Computed values

When CdPoI in C2/m is calculated with r2SCAN+rVV10, the mh* (∥ b) is 0.17 mₑ, the m* of holes at 19° from the normal to (100) is 1.1 mₑ and the hole effective mass at 19° from the c axis is 3.6 mₑ.
We ran r2SCAN+rVV10 on CsHgTaCl6 in P312 and found that its in-plane (ab) hole effective mass is 13 mₑ and its effective hole mass along the crystallographic c axis is 17 mₑ.
When BaAgF5 in C2/c is calculated with r²SCAN, the effective hole mass along the crystallographic c axis is 0.58 mₑ.
We ran r2SCAN+rVV10 on YIn4Br7 in C2/m and found that its mh* (∥ b) is 0.64 mₑ, its effective mass of holes at 19° to the ab-plane normal is 1.8 mₑ and its hole mass 19° off the a-axis is 3.0 mₑ.
When K3Ti8O17 in Cm is calculated with r2SCAN+U, the hole effective mass along a is 7.4 mₑ and the mh* (∥ b) is 37 mₑ.
We ran r²SCAN on Cs3PdH7 in P4/mbm and found that its in-plane (ab) hole effective mass is 0.84 mₑ and its effective hole mass along the crystallographic c axis is 0.79 mₑ.
When TcO3Cl in P21/c is calculated with r2SCAN+rVV10, the hole effective mass at 11° from the c axis is 4.1 mₑ, the mh* (∥ b) is 6.5 mₑ and the m* of holes at 11° from the normal to (100) is 15 mₑ.
We ran r²SCAN on LiTa2SbO8 in Cmmm and found that its hole effective mass along a is 1.8 mₑ, its effective hole mass along the crystallographic c axis is 1.9 mₑ and its mh* (∥ b) is 2.0 mₑ.
When BaMn2PN in Cmcm is calculated with r²SCAN, the effective hole mass along the crystallographic c axis is 1.2 mₑ, the hole effective mass along a is 1.2 mₑ and the mh* (∥ b) is 2.7 mₑ.
When Li2Sr2UTe5 in C2/m is calculated with r2SCAN+rVV10, the mh* (∥ b) is 0.37 mₑ and the hole effective mass along a is 2.2 mₑ.
We ran r2SCAN+rVV10 on CaNpCl6 in C2/m and found that its mh* at 4° from [101] is 40 mₑ and its mh* (∥ b) is 46 mₑ.
When Tl3Hg2Cl7 in I4/mmm is calculated with r2SCAN+rVV10, the in-plane (ab) hole effective mass is 1.1 mₑ and the effective hole mass along the crystallographic c axis is 14 mₑ.